Computed values

HSE06 on r2SCAN geometries gives an O atom (neighbours In at 2.03 Å (which has 4 O), In at 2.04 Å (4 O), In at 2.12 Å (6 O); 1.82 Å from the defect) at an O vacancy (charge +2; the missing O was bonded to 3 In and 1 Ga; nearest metals In at 2.3 Å, Ga at 2.4 Å, In at 2.5 Å, In at 3.2 Å and Ga at 3.5 Å) in amorphous In-Ga oxide (In:Ga = 2:1) (remark: such values missed their lab check; a learned potential made the glass) a ¹⁷O quadrupolar coupling constant C_Q of 5.63 MHz and a ηQ of 0.29.
LAK on r2SCAN geometries gives an O atom (bonded to 3 Ga at 1.87 to 1.91 Å) in amorphous gallium zinc oxide with an atomic Ga:Zn ratio of 5:1 (defect-free, quenched sample 4) (remark: such values missed their lab check; a learned potential made the glass) a ¹⁷O quadrupolar coupling constant C_Q of 5.31 MHz.
HSE06 on r2SCAN geometries predicts that an O atom (of a hydroxyl; neighbours Zn at 2.08 Å (which has 5 O), In at 2.16 Å (6 O); H at 0.976 Å; 0.98 Å from the defect) at interstitial H (charge +1; as a hydroxyl; nearest metals In at 2.4 Å, In at 2.4 Å, Ga at 2.4 Å, Zn at 2.6 Å and Zn at 3.2 Å) in amorphous In-Ga-Zn-O (In:Ga:Zn = 3:1:2) (remark: such values missed their lab check; a learned potential made the glass; the sign means little, as η is near 1) has a ¹⁷O quadrupolar coupling constant C_Q of 6.04 MHz and a ηQ of 0.92.
r2SCAN with semicore states predicts that an O atom (bonded to 1 In and 2 Ga at 1.83 to 2.13 Å) (the lower in coupling of 2 such) in amorphous In-Ga-Zn-O (In:Ga:Zn = 2:3:1) (defect-free, quenched sample 7) (remark: such values missed their lab check; a learned potential made the glass) has a ¹⁷O quadrupolar coupling constant C_Q of 4.57 MHz.
DFT-r2SCAN predicts that an O atom (bonded to 2 In and 1 Ga; 3.82 Å from the defect) at an O vacancy holding two H (charge +2; as one H on metal and a hydroxyl; the missing O was bonded to 2 In and 2 Ga; nearest metals Ga at 2.0 Å, In at 2.3 Å, Ga at 2.3 Å, In at 3.0 Å and In at 3.3 Å) in amorphous In-Ga oxide (In:Ga = 1:1) (remark: such values missed their lab check; a learned potential made the glass) has a ¹⁷O quadrupolar coupling constant C_Q of 5.96 MHz and a ηQ of 0.21.
LAK on r2SCAN geometries gives an O atom (bonded to 2 In, 1 Ga and 1 Zn; 2.58 Å from the defect) at interstitial H (charge -1; as H on metal; nearest metals Zn at 1.6 Å, In at 1.9 Å, In at 2.3 Å, Zn at 3.0 Å and Zn at 3.5 Å) in amorphous In-Ga-Zn oxide (In:Ga:Zn = 3:1:1) (remark: such values missed their lab check; a learned potential made the glass; usually not the lowest form at this charge) a ¹⁷O quadrupolar coupling constant C_Q of -2.04 MHz.
LAK on r2SCAN geometries predicts that an O atom (bonded to 1 Ga and 3 Zn; 2.13 Å from the defect) at interstitial H (charge +1; as a hydroxyl; nearest metals Zn at 2.4 Å, Ga at 2.5 Å, Ga at 2.5 Å, In at 2.7 Å and In at 2.8 Å) in amorphous In-Ga-Zn-O (In:Ga:Zn = 1:4:1) (remark: such values missed their lab check; a learned potential made the glass; the sign means little, as η is near 1) has a ¹⁷O quadrupolar coupling constant C_Q of -2.52 MHz.
LAK on r2SCAN geometries gives an O atom (bonded to 1 Ga and 3 Zn at 1.93 to 2.02 Å) in amorphous Ga-Zn oxide (Ga:Zn = 2:1) (defect-free, quenched sample 3) (remark: such values missed their lab check; a learned potential made the glass) a ¹⁷O quadrupolar coupling constant C_Q of -2.64 MHz.